DFT results

m-zirconium oxide, Fᵢ, charge state -1
functional: r²SCAN
remark: such values missed their lab check
initial-state O 1s binding-energy shift from the perfect crystal (one atom 2.3 Å from the defect's centre): -0.49 eV
initial-state O 1s binding-energy shift from the perfect crystal (one atom 2.4 Å from the defect's centre, the lower in value of 2 sorts there): -0.36 eV
initial-state O 1s binding-energy shift from the perfect crystal (mean over 2 atoms 2.4 Å from the defect's centre, the higher in value of 2 sorts there): -0.29 eV
initial-state O 1s binding-energy shift from the perfect crystal (one atom 2.5 Å from the defect's centre): -0.33 eV
initial-state O 1s binding-energy shift from the perfect crystal (one atom 2.6 Å from the defect's centre): -0.12 eV
initial-state O 1s binding-energy shift from the perfect crystal (one atom 2.8 Å from the defect's centre): -0.20 eV

quartz (silicon(IV) oxide) (P3₂21), nearest-neighbor Al_Si–Mg_Si pair, charge state -1
functional: r²SCAN
remark: such values missed their lab check
initial-state O 1s binding-energy shift from the perfect crystal (one atom 1.1 Å from the defect's centre): 0.84 eV
initial-state O 1s binding-energy shift from the perfect crystal (one atom 2.1 Å from the defect's centre): 1.35 eV
initial-state O 1s binding-energy shift from the perfect crystal (one atom 2.2 Å from the defect's centre): -1.47 eV
initial-state O 1s binding-energy shift from the perfect crystal (one atom 2.4 Å from the defect's centre, the lower in value of 2 sorts there): -2.78 eV
initial-state O 1s binding-energy shift from the perfect crystal (one atom 2.4 Å from the defect's centre, the higher in value of 2 sorts there): -1.79 eV
initial-state O 1s binding-energy shift from the perfect crystal (one atom 3.0 Å from the defect's centre): -1.74 eV

monoclinic hafnium dioxide (P2₁/c), nearest-neighbor Si_Hf–Si_Hf pair, charge state 0
functional: r²SCAN
remark: such values missed their lab check
initial-state O 1s binding-energy shift from the perfect crystal (one atom 1.4 Å from the defect's centre): -0.47 eV
initial-state O 1s binding-energy shift from the perfect crystal (one atom 1.9 Å from the defect's centre): 0.20 eV
initial-state O 1s binding-energy shift from the perfect crystal (one atom 2.1 Å from the defect's centre, the lower in value of 2 sorts there): 0.55 eV
initial-state O 1s binding-energy shift from the perfect crystal (one atom 2.1 Å from the defect's centre, the higher in value of 2 sorts there): 0.66 eV
initial-state O 1s binding-energy shift from the perfect crystal (one atom 2.4 Å from the defect's centre): 0.14 eV
initial-state O 1s binding-energy shift from the perfect crystal (one atom 2.9 Å from the defect's centre): 0.20 eV

InGaZnO₄ (indium gallium zinc oxide) (P2/m), nearest-neighbor Hᵢ–Oᵢ pair, -1 charge state, Ga and Zn arranged in ordered rows
functional: r²SCAN
remark: such values missed their lab check
initial-state O 1s binding-energy shift from the perfect crystal (one atom 0.5 Å from the defect's centre): -0.70 eV
initial-state O 1s binding-energy shift from the perfect crystal (mean over 3 atoms 2.3 Å from the defect's centre): -0.35 eV
initial-state O 1s binding-energy shift from the perfect crystal (mean over 2 atoms 2.5 Å from the defect's centre): -1.25 eV
initial-state O 1s binding-energy shift from the perfect crystal (one atom 2.6 Å from the defect's centre): -1.01 eV
initial-state O 1s binding-energy shift from the perfect crystal (one atom 3.4 Å from the defect's centre): -0.17 eV
initial-state O 1s binding-energy shift from the perfect crystal (one atom 3.5 Å from the defect's centre): -0.47 eV

wurtzite ZnO (P63mc), Te on O's site, charge 0
functional: r²SCAN
remark: such values missed their lab check
initial-state O 1s binding-energy shift from the perfect crystal (mean over 3 atoms 3.3 Å from the defect's centre): -0.12 eV
initial-state O 1s binding-energy shift from the perfect crystal (mean over 7 atoms 3.4 Å from the defect's centre): -0.02 eV
initial-state O 1s binding-energy shift from the perfect crystal (one atom 5.1 Å from the defect's centre): 0.15 eV

alpha-aluminium oxide (R3̄c), Co_Al, charge state 0
functional: r²SCAN
remark: such values missed their lab check
initial-state O 1s binding-energy shift from the perfect crystal (mean over 3 atoms 1.9 Å from the defect's centre, the lower in value of 2 sorts there): 0.15 eV
initial-state O 1s binding-energy shift from the perfect crystal (mean over 3 atoms 1.9 Å from the defect's centre, the higher in value of 2 sorts there): 0.46 eV
initial-state O 1s binding-energy shift from the perfect crystal (mean over 3 atoms 3.2 Å from the defect's centre): -0.03 eV

bixbyite indium sesquioxide (Ia3̄), nearest-neighbor Ga_In–V_In pair, -3 charge state, at the In site coordinated by 6 O (2.18 Å) and the one coordinated by 6 O (2.13–2.23 Å)
functional: r²SCAN
remark: such values missed their lab check
initial-state O 1s binding-energy shift from the perfect crystal (one atom 1.2 Å from the defect's centre): -1.84 eV
initial-state O 1s binding-energy shift from the perfect crystal (mean over 2 atoms 2.5 Å from the defect's centre): -0.94 eV
initial-state O 1s binding-energy shift from the perfect crystal (one atom 2.9 Å from the defect's centre): -1.86 eV
initial-state O 1s binding-energy shift from the perfect crystal (one atom 3.1 Å from the defect's centre, the lower in value of 2 sorts there): -1.85 eV
initial-state O 1s binding-energy shift from the perfect crystal (one atom 3.1 Å from the defect's centre, the higher in value of 2 sorts there): -1.16 eV
initial-state O 1s binding-energy shift from the perfect crystal (one atom 3.2 Å from the defect's centre): -1.84 eV

monoclinic gallia, nearest-neighbor C_O–Gaᵢ pair, defect charge +3, 4-fold Ga site (Ga–O 1.84–1.87 Å) and 3-fold O site (O–Ga 1.84–1.94 Å)
functional: r²SCAN
remark: such values missed their lab check
initial-state O 1s binding-energy shift from the perfect crystal (one atom 3.5 Å from the defect's centre, the lower in value of 2 sorts there): 0.52 eV
initial-state O 1s binding-energy shift from the perfect crystal (one atom 3.5 Å from the defect's centre, the higher in value of 2 sorts there): 1.69 eV
initial-state O 1s binding-energy shift from the perfect crystal (one atom 4.4 Å from the defect's centre): 0.66 eV

HfZrO₄ (hafnium zirconate) (Pc), nearest-neighbor Y_Hf–V_O pair, polar orthorhombic phase, alternating Hf/Zr (001) layers, charge state +1, O site coordinated by 2 Hf (2.04–2.13 Å) and 1 Zr (2.17 Å)
functional: r²SCAN
remark: such values missed their lab check
initial-state O 1s binding-energy shift from the perfect crystal (one atom 3.0 Å from the defect's centre): 0.27 eV
initial-state O 1s binding-energy shift from the perfect crystal (one atom 3.1 Å from the defect's centre): 0.18 eV
initial-state O 1s binding-energy shift from the perfect crystal (one atom 3.2 Å from the defect's centre): 0.55 eV
initial-state O 1s binding-energy shift from the perfect crystal (one atom 3.3 Å from the defect's centre): 0.06 eV
initial-state O 1s binding-energy shift from the perfect crystal (one atom 3.4 Å from the defect's centre): 0.21 eV
initial-state O 1s binding-energy shift from the perfect crystal (one atom 3.5 Å from the defect's centre): 0.14 eV

rutile SnO2 (P42/mnm), interstitial H, charge +1
functional: r²SCAN
remark: such values missed their lab check
initial-state O 1s binding-energy shift from the perfect crystal (one atom 1.0 Å from the defect's centre): 2.15 eV
initial-state O 1s binding-energy shift from the perfect crystal (one atom 2.1 Å from the defect's centre): 0.51 eV
initial-state O 1s binding-energy shift from the perfect crystal (mean over 2 atoms 2.3 Å from the defect's centre): 0.41 eV
initial-state O 1s binding-energy shift from the perfect crystal (mean over 2 atoms 2.5 Å from the defect's centre): 0.38 eV
initial-state O 1s binding-energy shift from the perfect crystal (one atom 3.0 Å from the defect's centre): 0.59 eV
initial-state O 1s binding-energy shift from the perfect crystal (mean over 2 atoms 3.4 Å from the defect's centre): 0.34 eV

cubic scandium(III) oxide (Ia3̄), nearest-neighbor F_O–Hᵢ pair, charge state 0
functional: r²SCAN
remark: such values missed their lab check
initial-state O 1s binding-energy shift from the perfect crystal (one atom 4.2 Å from the defect's centre, the higher in value of 2 sorts there): 0.13 eV
initial-state O 1s binding-energy shift from the perfect crystal (mean over 2 atoms 5.1 Å from the defect's centre): 0.20 eV
initial-state O 1s binding-energy shift from the perfect crystal (one atom 5.6 Å from the defect's centre): 0.16 eV

ZrSiO4 (I41/amd), vacancy of Si, charge -4
functional: r²SCAN
remark: such values missed their lab check
initial-state O 1s binding-energy shift from the perfect crystal (mean over 4 atoms 1.8 Å from the defect's centre): -2.62 eV
initial-state O 1s binding-energy shift from the perfect crystal (mean over 4 atoms 3.4 Å from the defect's centre): -1.09 eV
initial-state O 1s binding-energy shift from the perfect crystal (mean over 2 atoms 3.6 Å from the defect's centre): -1.04 eV